DFT results

## XeF2 adsorbed on fluorinated monoclinic ZrO2(-111), with 18.0 F per nm², coverage 0.75 per nm², intact
r2SCAN+rVV10 results
remark: the surface is metastable, as it has a lower form; a bond of the surface opens
shortest bond length between an F atom of the adsorbate and an Zr atom of the surface: 2.23 Å
largest Xe-F bond length change upon adsorption: 0.128 Å